DFT results

Ni<sub>2</sub>ScNbO<sub>6</sub> (P2<sub>1</sub>/c) / r²SCAN+U / crystal density 5.27 g/cc / formation energy ΔE<sub>cp</sub> relative to the most competing phases 41 meV per atom
CsBi<sub>2</sub>VO<sub>6</sub> (P2<sub>1</sub>/m) / G0W0@r²SCAN (with r²SCAN's spin-orbit coupling added) / calculated direct QP gap (G₀W₀+SOC) 4.30 eV / calculated offset of the smallest direct gap above the band gap in G0W0 with SOC 0.09 eV
FeOs<sub>4</sub>Al<sub>3</sub> (P4/mmm) / r2SCAN / formation energy from the elements -0.31 eV atom⁻¹
B3 BeTe / diffusion Monte Carlo on cohesion (with LDA's fixed nodes) / DMC cohesive energy 3.40 eV atom⁻¹; vs experiment: cohesive energy 661 kJ/mol, or 3.43 eV per atom (heats of formation)
Sr<sub>7</sub>Sc<sub>6</sub>TiO<sub>18</sub> (R-3) / r2SCAN / bulk modulus K 121 GPa
Sc<sub>2</sub>Pd<sub>5</sub>Bi<sub>3</sub> (R-3m) / r²SCAN+rVV10 / formation energy from the elements -0.56 eV atom⁻¹
CaAl<sub>2</sub>O<sub>4</sub>-II(100) slab / r2SCAN / γ<sub>surf</sub> 1.35 J/m²
Be2O(CN2) (P-4m2) / r2SCAN / modulus of rigidity (G) 49 GPa / Young's modulus 134 GPa
Zr<sub>3</sub>O (R-3) / r2SCAN / net magnetic moment μ 0.00 μ_B/atom
Na<sub>4</sub>CuHgO<sub>3</sub> (P4/mmm) / r2SCAN / modulus of rigidity (G) 17 GPa / Young's modulus 46 GPa
Ta<sub>2</sub>O<sub>2</sub>N (P-6c2) / r2SCAN / mean atomic volume 11.7 Å^3/atom
HgReO<sub>3</sub> (Pm-3m) / r²SCAN+rVV10 / formation energy from the elements -1.06 eV atom⁻¹